DFT results

Formula & Space group & Functional & Remark & Highest-frequency Γ mode without LO–TO splitting [cm⁻¹] \\
\hline
MgAg2SnSe4 & C2/m & PET-OMAD-S (machine-learned potential) & without LO-TO splitting & 219 \\